DFT results

| formula | space group | theory | magnetic moment per atom [μB/atom] |
|---|---|---|---|
| tetragonal ZrTiCu4 | P4/mmm, tetragonal | DFT-r2SCAN | 0.05 |
| Ti3Zn2Ga | Cmmm | DFT-r2SCAN | 0.00 |
| rhombohedral La2CuRhO6 | R-3, rhombohedral | DFT-r2SCAN | 0.20 |
| rhombohedral LiSc3Br8 | R-3m, rhombohedral | r2SCAN+rVV10 | 0.17 |
| monoclinic Ti6Ni5Pd | C2/m, monoclinic | DFT-r2SCAN | 0.00 |
| monoclinic Li2CuP2O7 | C2/c, monoclinic | r2SCAN+U | 0.00 |
| K3PaZr2Te6 | C2/m | r2SCAN+rVV10 | 0.00 |
| orthorhombic Ti2TaNb | Cmcm, orthorhombic | DFT-r2SCAN | 0.52 |
| tetragonal Y2FePdC | P4/mmm, tetragonal | DFT-r2SCAN | 0.00 |
| triclinic Ti6Ni5Cu | P-1, triclinic | DFT-r2SCAN | 0.00 |
| tetragonal Mn5Ga2Si | I4/mmm, tetragonal | DFT-r2SCAN | 0.84 |
| monoclinic CoCr2Se3S | Cm, monoclinic | DFT-r2SCAN | 0.00 |
| monoclinic Ca2MgPtO6 | P21/c, monoclinic | DFT-r2SCAN | 0.20 |
| monoclinic Na3Ac2PuTe6 | C2/m, monoclinic | r2SCAN+rVV10 | 0.42 |
| monoclinic Y6AlSe3 | P21/m, monoclinic | r2SCAN+rVV10 | 0.00 |
| trigonal HgNp2Br6 | P-31m, trigonal | r2SCAN+rVV10 | 0.00 |
| orthorhombic Ag3TiF8 | C222, orthorhombic | DFT-r2SCAN | 0.08 |
| ScHfAl | P63/mmc | DFT-r2SCAN | 0.00 |
| hexagonal Ti4AgGaC2 | P63/mmc, hexagonal | DFT-r2SCAN | 0.07 |
| tetragonal YTaGe | I4/mmm, tetragonal | DFT-r2SCAN | 0.00 |
| monoclinic NbVFe2Sb2 | Pm, monoclinic | DFT-r2SCAN | 0.00 |
| TlYCo2Cl8 | R-3 | r2SCAN+U+rVV10 | 0.00 |
| tetragonal Rb2AgPuCl6 | I4/m, tetragonal | r2SCAN+U | 0.50 |
| La4AuSn | P21/m | DFT-r2SCAN | 0.01 |
| LiY2MnS5 | Cmc21 | DFT-r2SCAN | 0.00 |
| monoclinic K2PbNpS4 | P2/m, monoclinic | r2SCAN+rVV10 | 0.00 |
| AgCu2InF8 | I-4 | r2SCAN+U | 0.17 |
| monoclinic Ce2Ac3UN6 | C2/m, monoclinic | DFT-r2SCAN | 0.00 |
| tetragonal RbCuPa2S5 | I4/mcm, tetragonal | DFT-r2SCAN | 0.22 |
| cubic CsNa4Cu3Cl12 | Im-3, cubic | r2SCAN+rVV10 | 0.03 |
| tetragonal MoFeCoNi | I-4m2, tetragonal | DFT-r2SCAN | 0.74 |
| Ba7MnFe6F34 | C2/m | r2SCAN+U | 0.10 |